1. Ba4Cu3O6Se (Im-3m), neutral O vacancy, 28-atom cell, from the pure elements: SevenNet-l3i5 (machine-learned potential) formation energy 1.95 eV
2. Cd$_{5}$ZnS$_{3}$Te$_{3}$ (Cm, monoclinic), neutral Te antisite on the Cd site (TeCd) (site 4 of 5), 36 atoms per supercell, pure elements as reference: DFT-r2SCAN formation energy 2.61 eV
3. Mg$_{3}$Zr (P4/mmm, tetragonal), neutral H interstitial (H$_{i}$), 32-atom supercell, Zr-rich conditions: DFT-PBEsol formation energy -0.83 eV
4. TaNb$_{14}$Sb (P4/mmm, tetragonal), neutral vacancy on the Nb sublattice (VNb) (site 1 of 5), 32 atoms per supercell, pure elements as reference: OFR2 (remark: doubtful: it includes the strain energy of another functional's geometry) formation energy 2.95 eV
5. CaMg$_{2}$LaAg$_{4}$ (R$\bar{3}$m, rhombohedral), neutral Ag antisite on the Ca site (AgCa), 32 atoms per supercell, pure elements as reference: r2SCAN+D4 (remark: doubtful: it includes the strain energy of another functional's geometry) formation energy 0.77 eV
6. Sc5SbTe4 (I4/m), neutral Sc vacancy (next to 2 Sb and 4 Te), 30-atom cell, from the pure elements: DFT-PBEsol formation energy 0.84 eV
7. MgCd$_{2}$Zn$_{3}$S$_{6}$ (P3m1, trigonal), neutral Mg antisite on the Zn site (MgZn) (site 2 of 3), 48 atoms per supercell, pure elements as reference: AM05 (remark: doubtful: it includes the strain energy of another functional's geometry) formation energy -1.32 eV
8. ScTi$_{2}$Ga$_{4}$ (I4/mmm, tetragonal), neutral vacancy on the Ga sublattice (VGa), 28 atoms per supercell, pure elements as reference: DFT-PBEsol formation energy 2.41 eV
9. Y$_{6}$As$_{2}$PS$_{3}$ (P$\bar{1}$, triclinic), neutral vacancy on the Y sublattice (VY) (next to 3 As and 3 S), 36 atoms per supercell, pure elements as reference: DFT-r2SCAN formation energy 2.72 eV
10. Mg$_{3}$Gd (Fm$\bar{3}$m, cubic), neutral vacancy on the Mg sublattice (VMg) (next to 4 Gd and 4 Mg), 32-atom supercell, Mg-rich conditions: DFT-r2SCAN (remark: not the ground state) formation energy 0.96 eV
11. MgCd$_{5}$HgTe$_{7}$ (P1, triclinic), neutral Hg antisite on the Cd site (HgCd) (site 2 of 5), 28 atoms per supercell, pure elements as reference: DFT-r2SCAN formation energy 0.77 eV
12. CoCuSn2 (P-6m2), neutral Co vacancy, 32-atom cell, from the pure elements: AM05 (remark: doubtful: it includes the strain energy of another functional's geometry) formation energy 0.49 eV
13. Ba$_{6}$Bi$_{3}$O$_{2}$ (I4/mmm, tetragonal), neutral vacancy on the O sublattice (VO), 33 atoms per supercell, pure elements as reference: DFT-HSE06 (remark: doubtful: it includes the strain energy of another functional's geometry) formation energy 3.21 eV
14. Nb$_{5}$C$_{4}$N (R$\bar{3}$m, rhombohedral), neutral vacancy on the C sublattice (VC) (site 2 of 2), 40 atoms per supercell, pure elements as reference: DFT-r2SCAN formation energy 0.50 eV
15. Sc$_{4}$AgZnGa$_{2}$ (R$\bar{3}$m, rhombohedral), neutral vacancy on the Ga sublattice (VGa), 32 atoms per supercell, pure elements as reference: DFT-PBEsol formation energy 2.42 eV
16. La$_{3}$Pd$_{8}$Cu (Cm, monoclinic), neutral vacancy on the La sublattice (VLa) (next to 4 La and 12 Pd), 36 atoms per supercell, pure elements as reference: DFT-HSE06 (remark: doubtful: it includes the strain energy of another functional's geometry) formation energy 2.53 eV